Computed values

At the PBEsol level, Ni3Cu5 (Cm) (+2.25% biaxial strain parallel to (001)) shows a cell parameter a of 8.055 angstrom, a lattice constant b of 3.618 angstrom, a unit cell dimension c of 6.835 angstrom, a D_calc of 9.165 g cm⁻³, a ⟨dNN⟩ of 2.448 angstrom and a minimum first-shell distance around Cu of 2.453 angstrom. At the PET-MAD-S 1.6 (machine-learned potential) level, Mg3Zn3S5Se (P3m1) ([11-20] axis strained uniaxially by -1.5%) shows an energy difference ΔE with respect to the unstrained lattice of 1.096 meV/atom and an applied uniaxial stress (σ > 0 for tension) of -1.101 GPa. At the PW91 level, awaruite (Ni3Fe) shows a magnetic moment of 1.17 Bohr magnetons per atom. As measured, it has a saturation moment per atom of 1.2 μB (Cu3Au type, 0 K, ordered state). At the r2SCAN+D3(BJ) level, InGaSSe (R3m) (+3% uniaxial strain along [11-20]) shows a mean lateral strain ε_lat of -0.841 %.